Calculated properties

We ran optB86b-vdW on a stack of α-In2Se3-type In2S3 (fourfold side down), α-In2Se3-type In2S3 (fourfold side up) and α-In2Se3-type In2S3 (fourfold side up) (bottom to top) in AbBcA BaCcB CbAaC stacking (stacking order: bottom → top, anions: uppercase) (remark: not checked against measurements; rough, as the gap is nearly or fully closed) and found that its valence band maximum relative to the vacuum above is -4.523 eV and its conduction band minimum relative to the vacuum above is -4.547 eV.
When Be-substituted GaAs (F-43m, 3.12% Be occupancy on the Ga site, 6.9×10²⁰ cm⁻³) (neutral dopants in a periodic supercell, undoped r2SCAN lattice parameters, without SOC) is calculated with HSE06 on r2SCAN geometries (remark: not checked against measurements), the number of free holes per dopant is 1 and the computed band gap of the undoped host is 1.304 eV.
We ran HSE06 + Boltzmann transport with a constant mean free path on KHgAs (P6_3/mmc, no. 194) (r²SCAN geometry) (remark: not checked against measurements; without dispersion, so weakly bound layers or chains may lie too far apart; its Fermi surface is small, so slight doping could change this greatly; it has a gap, or nearly one, in some functional, so may be no metal) and found that its transverse orbital magnetoresistance Δρ/ρ (averaged over three axes, with field times mean free path at 100 T nm) is 9.4 %, its transverse orbital magnetoresistance Δρ/ρ (averaged over three axes, with field times mean free path at 1000 T nm) is 380 %, its longitudinal orbital magnetoresistance Δρ/ρ (averaged over three axes, with field times mean free path at 100 T nm) is 1.3 % and its longitudinal orbital magnetoresistance Δρ/ρ (averaged over three axes, with field times mean free path at 1000 T nm) is 7.8 %.
We ran LAK on r2SCAN geometries on an In atom (bonded to 5 O; 3.55 Å from the defect) at interstitial H (charge -1; as a hydroxyl; nearest metals Zn at 2.5 Å, In at 2.8 Å, In at 2.8 Å, Ga at 3.0 Å and Ga at 3.1 Å) in amorphous multicomponent oxide with In, Ga and Zn cations in a mole ratio of 4:1:1 (remark: such values missed their lab check, which had only other elements; a learned potential made the glass; it may ionize in a larger cell; metals trap two of the electrons, and in HSE06 such forms are almost never as stable as charge +1) and found that its quadrupole coupling C_Q of ¹¹⁵In is -231 MHz.
When the reaction AlH3(N(CH3)3)(g) + 1/2 [RhCl3]2(g) → Rh(s) + AlCl3(g) + N(CH3)3(g) + 3/2 H2(g) is calculated with rev-vdW-DF2 (remark: this method missed its lab check, putting depositions too far uphill), the electronic reaction energy is -4.68 eV, the reaction free energy with each gas at 1 bar (200 °C) is -5.87 eV, the reaction free energy with each gas at 1 bar (300 °C) is -6.10 eV and the reaction free energy with each gas at 1 bar (400 °C) is -6.33 eV.
We ran B2GP-PLYP-D3(BJ)//ωB97X-D3(BJ) on the gas-phase dissociative ionization e⁻ + SeHPh → SePh + H⁺ + 2 e⁻ (remark: not checked against measurements) and found that its thermochemical threshold energy at 0 K is 16.58 eV.
We ran RPBE//r2SCAN+rVV10 on the removal of one surface atom as CuI(g) on copper (100) surface, bare before adsorption, with 1.0 × 10¹⁴ I atoms/cm² adsorbed (in-plane supercell area: 1.01 nm2) (remark: not checked against measurements; an upper bound) and found that its removal energy (at the easiest site found, with any ligands taken from the surface) is 3.01 eV.
When a 3-atom Ti cluster on bare TiC(100) is calculated with r2SCAN+rVV10 (remark: this method missed its lab check; reactions weren't searched for, so a lower one may exist), the energy of a form that breaks surface bonds, relative to the lowest intact form is 0.08 eV.